Computed values

Crystal & Case & Theory & Remark & Distance between the attacked and leaving S atoms [angstrom] & r(S_attacked–O_molecule) [angstrom] & Distance between the O of the molecule and the transferred H [angstrom] & S(leaving)–H(transferred) distance [angstrom] \\
\hline
amorphous GeS2 & reaction S-S + H2O → S-OH + H-S of one molecule with one S-S bond, at one 2.05 Å bond picked for a low product, with the attacked S bonded to 2 S, and the leaving S to 1 S and 1 Ge at an angle of 98° to the bond, with the molecule beside it, before it reacts & r²SCAN+rVV10 & a learned potential made the glass & 2.05 & 6.97 & 0.97 & 9.26 \\